| formula | symmetry | method | result | lab value |
|---|---|---|---|---|
| TiS2 | R-3m, rhombohedral | r²SCAN+rVV10 | computed band gap 0.11 eV | TiS2 (1T, P-3m1): band gap = 0.17 eV |
| Nb3Rh2Pd | P4/mmm | r2SCAN | reflectance (450 nm) 56 %; reflectance (550 nm) 64 %; reflectance (633 nm) 63 %; reflectance (650 nm) 63 % | - |
| La2PdAgAs2O2 | P-4m2, tetragonal | r2SCAN | energy of formation -1.92 eV per atom | - |
| Ba2MgIn3Al4 | P-4m2, tetragonal | r2SCAN | interband ε2 (3 eV) 17; interband ε2 (5 eV) 4.1 | - |